First-principles data

Task: estimate the HSE result for tetragonal KNaCdSnS₄ [I4̄, no. 82].
Answer: formation enthalpy -0.92 eV/atom